First-principles data

RhCu₄Al₅ (space group C2/m); HSE06; ΔEf: -0.42 eV atom⁻¹
CaFe2BiO6 (space group R3), spins ferromagnetic; r2SCAN; ΔEf: -1.86 eV atom⁻¹
TaCo₆Al₅ (space group Cmmm); vdW-DF2 (remark: doubtful: it includes the strain energy of another functional's geometry); ΔEf: -0.52 eV atom⁻¹
Sc₆SnGeN (space group F-43m); r2SCAN (remark: doubtful: it includes the strain energy of another functional's geometry); ΔEf: -0.89 eV atom⁻¹